Formula & Symmetry & System & Theory & Calculated width of the largest electronic gap close to E_F [eV] & net spin magnetisation per cell [μ_B] & Largest local magnetic moment (spin contribution) [μ_B] \\
\hline
LaY2LuO6 & R3 & Zr substituting for Y (site 1 of 2), 1 in 6 & B3LYP & 5.095 & 1 & 0.255 \\